Formula & Space group & Case & Theory & Remark & Substitution energy E$_{sub}$ [eV] \\
\hline
Ga3P2As & P3m1 & Si substituting for Ga (site 4 of 6), 1 in 18 & PET-OMat-S (machine-learned potential) & - & 1.0 \\
As1 Cu3 S4 & #215 & point defect Pb$_{\mathrm{Cu}}$, 1 of 12 replaced & DFT (PBEsol) & - & 1.0 \\
Al3 Ni5 & #65 & point defect As$_{\mathrm{Al}}$ (next to 4 Al and 8 Ni), 1 of 12 replaced & r2SCAN meta-GGA & - & 1.2 \\
MnFe2Al & Fm-3m & Zn substituting for Mn, 1 in 8 & r2SCAN meta-GGA & not the ground state; doubtful: two programs disagree under PBEsol & -0.2 \\
Ag5 In3 & #65 & point defect Au$_{\mathrm{Ag}}$ (site 1 of 3), 1 of 20 replaced & r2SCAN+SOC & doubtful: it includes the strain energy of another functional's geometry & -0.2 \\
Ni2Si & P-62m & Al substituting for Si (11-fold site), 1 in 9 & r2SCAN meta-GGA & - & 0.3 \\
C5 Hf1 Nb1 Ti3 & #107 & point defect Zr$_{\mathrm{Hf}}$, 1 of 5 replaced & r2SCAN meta-GGA & - & 0.3 \\
TiCu2Al & Fm-3m & Si substituting for Al, 1 in 8 & mBEEF & doubtful: it includes the strain energy of another functional's geometry & 0.9 \\
MnRu2As & Fm-3m & Au substituting for Ru, 1 in 16 & DFT (PBEsol) & - & 1.9 \\
NiAs-type AlAs & P63/mmc & Fe substituting for Al, 1 in 18 & r2SCAN meta-GGA & - & 1.0 \\
SrH12O6Cl2 & P321 & Se substituting for Cl, 1 in 4 & DFT (PBEsol) & - & 3.2 \\
Fe1 Sb4 & #5 & point defect Pt$_{\mathrm{Fe}}$, 1 of 6 replaced & HSE06 hybrid DFT & doubtful: it includes the strain energy of another functional's geometry & -1.4 \\
MgBeSi2As4 & I-4 & Sn substituting for Si (site 2 of 2), 1 in 16 & HSE06 hybrid DFT & doubtful: it includes the strain energy of another functional's geometry & 0.0 \\
NbWS2Te2 & - & Se substituting for S (next to 2 Nb and 1 W) in a sheet, 1 in 12 & HSE06 hybrid DFT & doubtful: the cells may differ in a second way, such as a distortion that only some of them made, so their differences needn't come from the stated change & 0.2 \\
LiNbO3 & Pm & P substituting for O (2-fold site), 1 in 18 & AM05 & doubtful: it includes the strain energy of another functional's geometry & 6.1 \\
La2ScAlO6 & P21/c & Sr substituting for Sc, 1 in 4 & r2SCAN meta-GGA & - & 6.8 \\